Calculated properties

Compound & System & Method & Remark & Equilibrium defect charge state across the full band gap of GaAs [e] \\
\hline
an O vacancy with added F near the interface of Al2O3 on Ga-terminated GaAs(001) & 0.1 Å into the amorphous Al2O3 from interface 1, the upper cation-terminated (001) face of GaAs against Al2O3 & DFT (r2SCAN) & one site in one model; shallow levels aren't counted & 1 \\